{"formula": "(111) CeRh3B surface", "sg": "Pm-3m", "case": "outermost layer half a plane of B, subsurface CeRh3", "xc": "r2SCAN", "surface energy γ [J m⁻²]": 1.88}
{"formula": "(112) La2MgZn4Ga3 surface", "sg": "P-4m2", "case": "outermost layer ZnGa, subsurface La2MgZn2Ga", "xc": "r2SCAN", "surface energy γ [J m⁻²]": 1.10}
{"formula": "wurtzite AlSb", "sg": "P63mc", "case": "(21-30) surface, ending in AlSb over AlSb", "xc": "r2SCAN+rVV10", "surface energy γ [J m⁻²]": 0.70}
{"formula": "(100) Nd7S6Cl9 surface", "sg": "P2/c", "case": "outermost layer half a plane of Cl, subsurface Cl and Nd", "xc": "r2SCAN+rVV10", "surface energy γ [J m⁻²]": 0.51}
{"formula": "C5H10CuO6", "sg": "P21", "case": "(10-1) surface, ending in H (out of H3O4) over H2O4 (out of H3O4) and H", "xc": "r2SCAN+rVV10", "surface energy γ [J m⁻²]": 0.39}
{"formula": "(10-10) UPdSn surface", "sg": "P6_3/mmc", "case": "outermost layer PdSn, subsurface 2 U", "xc": "r2SCAN", "surface energy γ [J m⁻²]": 1.29}
{"formula": "(111) Cr surface", "sg": "Pm-3n", "case": "outermost layer half a plane of Cr, subsurface Cr", "xc": "r2SCAN", "surface energy γ [J m⁻²]": 3.93, "observed": "Cr (bcc, Im-3m): mean surface energy = 2.32 J/m² (value for 0 K)"}
{"formula": "(10-10) Zr5CuBi3 surface", "sg": "P6_3/mcm", "case": "outermost layer Bi, subsurface Zr", "xc": "r2SCAN", "surface energy γ [J m⁻²]": 1.03}
{"formula": "(001) MgSeO3·2H2O surface", "sg": "P2_1/c", "case": "outermost layer O, subsurface OH", "xc": "r2SCAN", "surface energy γ [J m⁻²]": 0.32}
{"formula": "(100) C6H4Cl2CuN2S surface", "sg": "P2_1/m", "case": "outermost layer 2 Cl, subsurface C4N2H2S", "xc": "r2SCAN+rVV10", "surface energy γ [J m⁻²]": 0.21}
{"formula": "(001) Ca2WO5 surface", "sg": "C2", "case": "outermost layer O, subsurface Ca", "xc": "r2SCAN", "surface energy γ [J m⁻²]": 0.68}
{"formula": "(111) AlNbO4 surface", "sg": "P2/c", "case": "outermost layer O, subsurface O and O", "xc": "r2SCAN", "surface energy γ [J m⁻²]": 1.05}
{"formula": "(021) CaVO3 surface", "sg": "C2/m", "case": "outermost layer 2 O, subsurface O", "xc": "r2SCAN", "surface energy γ [J m⁻²]": 1.05}
{"formula": "K3P", "sg": "P63/mmc", "case": "(0001) surface, ending in K over KP", "xc": "r2SCAN+rVV10", "surface energy γ [J m⁻²]": 0.29}
{"formula": "omeiite (OsAs2)", "sg": "Pnnm", "case": "(101) surface, ending in As over Os", "xc": "r2SCAN", "surface energy γ [J m⁻²]": 1.50}
{"formula": "(001) FeGa2Se4 surface", "sg": "I-4", "case": "outermost layer half a plane of Ga, subsurface 2 Se", "xc": "r2SCAN", "surface energy γ [J m⁻²]": 0.63}
{"formula": "(100) SrZnPF surface", "sg": "P4/nmm", "case": "outermost layer SrZnPF, subsurface SrZnPF", "xc": "r2SCAN", "surface energy γ [J m⁻²]": 0.83}
{"formula": "(010) AgS2O6F2 surface", "sg": "P2_1/c", "case": "outermost layer half a plane of F, subsurface O, half a plane of O, S, S, O, O, 2 O (out of 3 O), half a plane of F and 2 Ag", "xc": "r2SCAN", "surface energy γ [J m⁻²]": 0.20}
{"formula": "(10-10) ScZn2 surface", "sg": "P6_3/mmc", "case": "outermost layer Sc2Zn, subsurface 2 Zn", "xc": "r2SCAN", "surface energy γ [J m⁻²]": 1.37}
{"formula": "(010) V2W2Mo3 surface", "sg": "C2/m", "case": "outermost layer V2W2Mo3, subsurface V2W2Mo3", "xc": "r2SCAN", "surface energy γ [J m⁻²]": 3.18}
{"formula": "(010) Sr2YGaTe5 surface", "sg": "Cmc2_1", "case": "outermost layer YTe, subsurface Te", "xc": "r2SCAN+rVV10", "surface energy γ [J m⁻²]": 0.51}
{"formula": "(011) Na3SbO4 surface", "sg": "P2/c", "case": "outermost layer O, subsurface 2 Na", "xc": "r2SCAN", "surface energy γ [J m⁻²]": 0.72}
{"formula": "(010) LaAu surface", "sg": "Cmcm", "case": "outermost layer La, subsurface Au", "xc": "r2SCAN", "surface energy γ [J m⁻²]": 0.78}
{"formula": "(110) Sc2TiRh5B2 surface", "sg": "P4/mbm", "case": "outermost layer half a plane of Ti, subsurface ScRh2", "xc": "r2SCAN", "surface energy γ [J m⁻²]": 2.53}
{"formula": "(011) SrSn4Te5 surface", "sg": "Immm", "case": "outermost layer half a plane of Te, subsurface Sn, Te, Sn, Te and Sr", "xc": "r2SCAN+rVV10", "surface energy γ [J m⁻²]": 0.41}
{"formula": "(101) olivine MnPO4 surface", "case": "outermost layer 2 O, subsurface O", "xc": "r2SCAN+U", "surface energy γ [J m⁻²]": 0.66}
{"formula": "(110) BeS surface", "sg": "P4_2/mnm", "case": "outermost layer half a plane of Be2S2, subsurface Be", "xc": "r2SCAN", "surface energy γ [J m⁻²]": 0.58}
{"formula": "Rb2ZrMo3O12", "sg": "C2/c", "case": "(110) surface, ending in O (out of RbMoO) over 2 O, RbMo (out of RbMoO) and RbO", "xc": "r2SCAN", "surface energy γ [J m⁻²]": 0.18}
{"formula": "(100) TaV2O6 surface", "sg": "P4_2/mnm", "case": "outermost layer 3 O, subsurface TaV2", "xc": "r2SCAN", "surface energy γ [J m⁻²]": 1.19}
{"formula": "(100) Rb3AuPb4 surface", "sg": "Pmmn", "case": "outermost layer Pb, subsurface Rb3AuPb2", "xc": "r2SCAN", "surface energy γ [J m⁻²]": 0.25}
{"formula": "Sb2Se3", "sg": "C2/m", "case": "(20-1) surface, ending in Se over Sb", "xc": "r2SCAN+rVV10", "surface energy γ [J m⁻²]": 0.28}
{"formula": "(10-10) Eu(ClO4)3 surface", "sg": "P6_3/m", "case": "outermost layer half a plane of O, subsurface half a plane of O and Cl", "xc": "r2SCAN", "surface energy γ [J m⁻²]": 0.11}